Simulation summary

At the BEEF-vdW on rev-vdW-DF2 geometries level, an ordered monolayer of the thiol C11H22S (R-SH → RS* + ½ H2, R = undec-10-enyl) on clean Mo(110) (packing density 4.77 molecules/nm², 1 per supercell) (remark: this kind of calculation missed its lab check; such changes were mostly too negative) shows a Φ_coated − Φ_uncoated of -1.53 eV.
According to r2SCAN meta-GGA, H_i in a-In-Ga-O (In:Ga = 1:1) (q = -1, hydroxyl, r(O–Ga) = 1.99 Å, r(O–In) = 2.29 Å, r(H···O) = 1.9 Å for the next-nearest O) (remark: a learned potential made the glass; this method's wavenumbers just missed their lab check) has an ω(O-H), harmonic stretch of 3600 cm⁻¹, an O-H bond length of 0.971 angstrom and a net atomic charge of H from Bader analysis of 0.58 e.
According to CCSD(T)//PBE0-D3(BJ), the gas-phase reaction ZrCl(OMe)3 → Zr(OMe)3 + Cl (remark: not checked against measurements) has a bond dissociation enthalpy at 298 K of 496.4 kJ/mol.
According to r2SCAN-D4//ωB97X-D3(BJ), the gas-phase dissociation AlMeI → AlMe + I (remark: not checked against measurements) has a bond strength (BDE, 0 K) of 2.50 eV.
At the PBEsol on HSE06 geometries level, a V_B-V_N pair in cubic BN (charge +2, spin 1, about C3v symmetry, nucleus: N with 4 B at 1.56 to 1.58 Å, 2.47 Å from the atom with the most spin, mean of 6 alike) shows an isotropic hyperfine parameter A_iso of ¹⁴N of 2.43 MHz, an axial part b of the ¹⁴N hyperfine interaction (A∥ = a_iso + 2b) of 1.22 MHz, an e²Qq/h (¹⁴N) of 0.30 MHz and an integrated spin magnetization in the atom's Voronoi volume of 0.038 electrons.
At the RPBE on rescaled PBEsol geometries level, the aluminum impurity atom on the (0001) facet of Ru [P6₃/mmc, hexagonal] (B ledge (close-packed, triangular-microfacet riser) in an alternating A/B step train on the (01-19) vicinal plane, not reconstructed, 10.5 Å mean terrace width, one Al for each 8.1 Å of ledge, vs. Al occupying an outermost-layer Ru lattice site in the middle of the terrace) (remark: not checked against measurements) shows a substitutional site energy at a step-edge Ru position of -0.03 eV, a relative energy of the solute on a first-layer Ru lattice site at the base of the step of 0.57 eV, a site energy as a step-attached adatom (extra Ru atom referenced to the bulk) of 0.47 eV and an energy of the terrace adatom site, with the extra Ru atom at its bulk chemical potential of 1.21 eV.
At the r2SCAN + spin-orbit coupling level, La₇Pt₃ [P6₃mc, hexagonal] (after r2SCAN structural relaxation) shows an areal ballistic conductance for transport normal to the (0001) plane of 0.238 ×10¹⁵ S/m², an areal ballistic conductance for transport normal to the (10-10) plane of 0.171 ×10¹⁵ S/m², an areal ballistic conductance for transport normal to the (11-20) plane of 0.174 ×10¹⁵ S/m² and an areal ballistic conductance for transport normal to the (10-11) plane of 0.218 ×10¹⁵ S/m².
At the HSE06 hybrid DFT level, a Ga_Si-Ga_Si pair in Si (minimum-energy configuration at every charge state) shows a trace of the relaxation volume tensor for q = -1, EF at the VBM of 7.5 Å^3, a relaxation volume in charge state -1 with the Fermi level at the conduction band minimum of 10.3 Å^3, a ∂E^f/∂ε_biax, (001) plane, tensile ε > 0, q = -1, EF = VBM of -57 meV/%, a lowest slope of formation energy vs. tensile strain among defect orientations, uniaxial stress along [110], charge -1, Fermi level at the valence band maximum of -52 meV/% and an upper limit over orientations of the formation energy vs. tensile strain slope, uniaxial stress along [110], charge -1, Fermi energy at the valence band edge of -2 meV/%.
According to r2SCAN+rVV10, AlMe3 adsorbed on fluorinated wurtzite ZnO(10-10), with 11.9 F per nm² (0.75 intact molecules per nm²) (remark: not checked against measurements; counts from the monomer, though the vapour can be largely dimers; the surface is metastable, as it has a lower form; a bond of the surface opens) has an adsorption energy (negative if bound) of -1.64 eV.
According to HSE06 ΔSCF on r2SCAN geometries, an O_C-Oᵢ pair in 4H-SiC (4H polytype, charge 0, on the C site with 4 Si at 1.89 Å, atom: O with 2 Si at 1.62 Å, part of the defect, the higher in binding energy of 2 such) (remark: such values missed their lab check) has an O 1s core-level binding energy shift relative to substitutional O on the C site in charge state +2 of -3.31 eV.
According to PBE0-D3(BJ)/SMD//B3LYP-D4 with 12 explicit outer waters, the aqueous protolytic equilibrium [Ce(C₅H₇O₂)(H₂O)₆]²⁺ ⇄ [Ce(C₅H₇O₂)(OH)(H₂O)₅]⁺ + H⁺ (ligand, in any protonation state: acetylacetonate) (remark: the same calculation in ωB97M-V/SMD missed its lab check; the method's mean absolute error on like measurements is 2.2 log units) has a pKa value at 25 °C of 6.5.
According to a mean-field microkinetic model on optB88-vdW//rev-vdW-DF2 (worse than guessing on published processes), thermal atomic layer deposition of CoSi from CoCl₂, followed by SiCl₄ and then H₂, on the mixed Co/Si-terminated CoSi(100) surface (doses: 10 Pa for 2 s then 100 Pa for 10 s then 100 Pa for 10 s, with 5 s purges) (remark: this model missed its lab check; growth from the precursor alone may be false; some by-products' volatility is assumed) has an ALD window lower temperature limit, 50–400 °C scan of 175 °C and an upper edge of the ALD window within the scanned range of 50 to 400 °C of 175 °C.
According to PBE0-D3(BJ)//ωB97X-D3(BJ), the gas-phase ligand-exchange reaction SiHCl₃ + AlI₃ → SiHCl₂I + AlClI₂ (remark: not checked against measurements) has a ΔHr(T = 298 K) of 9.7 kJ/mol.
According to r2SCAN ΔSCF on r2SCAN+rVV10 geometries, a surface Al atom (bonded to 3 N, and to O of the adsorbate; 0.1 Å above the adsorbate-free surface's top heavy atom; one of 2 alike) beside reacted H2O2 (split into O2 (on Al) and 2 × H (on N)) on pristine AlN (10-10) facet (at a coverage of 1.08/nm²) (remark: its lab check passed, but had no case like this; its calibration, in a metal, may not carry over; other products may be lower) has an Al 2p3/2 BE (vs. E_vac of the adsorbate-free surface, one-point calibration to experiment) of 77.79 eV.
At the r2SCAN+rVV10 + spin-orbit coupling level, Zr on Se's site in free-standing monolayer 1T-ZrSe2 (remark: a carrier spreads over the cell; the same atoms are lower as another defect; such values missed their lab check) shows a (2+/+) CTL above the VBM of 0.32 eV, a (2+/+) CTL below the CBM of 0.37 eV and an absolute (+2/+1) transition level (vacuum level = 0) of -5.52 eV.
At the harmonic free energies on RPBE//rev-vdW-DF2 level, I adatom layer on Ti₅Si₃(0001) terminated by both Si and Ti atoms (lateral cell area: 1.44 nm²) (remark: not checked against measurements; rough, and ignores reactions) shows an equilibrium areal density of the adsorbate at 200 °C and an I2 pressure of 10 Pa of 4.2 per nm², an equilibrium areal density of the adsorbate at 300 °C and an I2 pressure of 10 Pa of 4.2 per nm² and an equilibrium areal density of the adsorbate at 400 °C and an I2 pressure of 10 Pa of 2.1 per nm².